Simulation summary

Task: estimate the r²SCAN result for ZnAg2MgSr2 (space group Ibam).
Answer: V_zz at the Sr nucleus 1.47 ×10²¹ V/m², asymmetry parameter of the electric field gradient at Sr 0.30, magnitude of C_Q(Sr) 10.8 MHz, frequency of the uppermost Sr NQR line 1.79 MHz, V_zz at the Mg nucleus -0.36 ×10²¹ V/m² and asymmetry parameter of the electric field gradient at Mg 0.73

Q: What does r²SCAN give for Ra(OH)Br (space group Pnma)?
A: The V_zz at the H nucleus is 4.62 ×10²¹ V/m², the asymmetry parameter of the electric field gradient at H is 0.00, the magnitude of C_Q(H) is 0.319 MHz, the frequency of the uppermost H NQR line is 0.240 MHz, the V_zz at the Br nucleus is -2.62 ×10²¹ V/m² and the asymmetry parameter of the electric field gradient at Br is 0.96.

Q: What does HSE give for Nb2Na5F13 (space group C2/m)?
A: The theoretical direct band gap is 2.19 eV.

Task: estimate the HSE result for MnRhAs2 (space group Pmn21).
Answer: theoretical bandgap 0.00 eV

Task: estimate the r²SCAN result for LiSrGe2 (space group Pnma).
Answer: 44 component of the elastic stiffness tensor in Voigt notation 25.4 GPa, 55 component of the elastic stiffness tensor in Voigt notation 23.6 GPa and 66 component of the elastic stiffness tensor in Voigt notation 39.7 GPa

Q: What does r²SCAN+rVV10 give for PuY3K3S8 (space group R-3m)?
A: The mean K Bader volume is 21.4 Å3, the mean Y Bader volume is 14.5 Å3, the mean Pu Bader volume is 18.7 Å3 and the mean S Bader volume is 34.1 Å3.

Q: What does r²SCAN give for Ga2Hf (space group I4_1/amd)?
A: The real part of the dielectric function at 633 nm is 5.8 and the ε″(633 nm) is 24.

Task: estimate the r²SCAN+rVV10 result for LaAgSe2 (space group R-3m).
Answer: selenium 4p band centre (filled states only, valence band top at zero) -2.15 eV

Task: estimate the r²SCAN result for IrY2O6 (space group P4_2/mnm).
Answer: band gap pressure coefficient -0.1 meV/GPa, theoretical band gap volume deformation potential 0.03 eV, theoretical logarithmic volume derivative of the minimum direct bandgap -0.12 eV, logarithmic derivative of the magnetic moment with respect to volume 0.16 and bulk modulus 169 GPa

Task: estimate the r²SCAN+U+rVV10 result for CrZn2CsBr8 (space group R-3).
Answer: E above hull 49 meV/atom and crystal density 4.54 g/cc

Task: estimate the r²SCAN result for Cu7LaO12 (space group Im-3).
Answer: compression modulus 202 GPa

Q: What does r²SCAN give for SnGa2Mg (space group P4/mmm)?
A: The compression modulus is 54 GPa.

Task: estimate the r²SCAN result for Pt3B (space group Imm2).
Answer: width of the hyperbolic region 0.00 eV and mean imaginary part of the interband dielectric function from 800 to 2500 nm 39

Task: estimate the r²SCAN result for Rh2Zr3Si3 (space group Cmcm).
Answer: first-neighbor distance r(Rh–Si) 2.37 angstrom and first-neighbor distance r(Zr–Si) 2.74 angstrom

Task: estimate the r²SCAN result for IrCa2Ge3 (space group Fmmm).
Answer: V/N 22.2 A^3/atom

Task: estimate the r²SCAN+U result for CrMgO3 (space group P-1).
Answer: 24 component of the elastic stiffness tensor in Voigt notation 31.1 GPa, 25 component of the elastic stiffness tensor in Voigt notation -7.1 GPa, 26 component of the elastic stiffness tensor in Voigt notation 3.5 GPa, 34 component of the elastic stiffness tensor in Voigt notation 8.7 GPa, 35 component of the elastic stiffness tensor in Voigt notation 1.4 GPa and 36 component of the elastic stiffness tensor in Voigt notation -1.4 GPa

Task: estimate the r²SCAN result for SnIn4Ag3Ba2 (space group P-4m2).
Answer: n(Ba 5p) per atom summed over filled states 6.0, DOS-weighted average of E − E_F over occupied Ba 5p states -13.86 eV, n(Ag 4d) per atom summed over filled states 9.8, DOS-weighted average of E − E_F over occupied Ag 4d states -4.94 eV, n(In 5s) per atom summed over filled states 1.4 and DOS-weighted average of E − E_F over occupied In 5s states -5.32 eV

Q: What does r²SCAN give for Pt2Ca5Ge (space group I4/mcm)?
A: The unscreened Drude plasma energy is 2.28 eV, the lowest principal unscreened plasma frequency is 1.92 eV, the lowest-energy plasmon is 10.98 eV, the plasmonic FOM (−Re ε/Im ε) at 633 nm is 0.10, the total solar absorptance of an opaque surface is 50 % and the light transmittance τ_v of a 10 nm layer is 34 %.

Task: estimate the r²SCAN+U+rVV10 result for CoGa2Cl8 (space group C2/c).
Answer: Curie-Weiss temperature θ_CW -1.6 K

Task: estimate the HSE result for NiRbSbF6 (space group P3).
Answer: theoretical bandgap 5.37 eV

Q: What does r²SCAN give for W2Ba2N5 (space group C2/m)?
A: The shear modulus is 51.8 GPa, the modulus of elasticity in tension is 133 GPa, the Poisson's ratio is 0.29, the crystal density is 7.80 g/cc, the bulk modulus is 97.2 GPa and the universal anisotropic index is 0.95.

Q: What does r²SCAN+U give for NiCu3F6 (space group P-1) (remark: metallic, and in good metals electrons carry most of the heat)?
A: The B/G is 3.12, the longitudinal sound velocity v_L is 3.62 km s⁻¹, the shear-wave speed c_s is 1.72 km s⁻¹, the v_m is 1.93 km s⁻¹, the T_D is 241 K and the minimum lattice contribution to the thermal conductivity is 0.69 W/m-K.

Q: What does r²SCAN+U give for BiFeO(AsO4) (space group P-1)?
A: The V/N is 13.6 A^3/atom.

Q: What does r²SCAN give for Pu2SeF4 (space group R-3m)?
A: The first-neighbor distance r(Pu–F) is 2.39 angstrom and the first-neighbor distance r(Pu–Se) is 3.13 angstrom.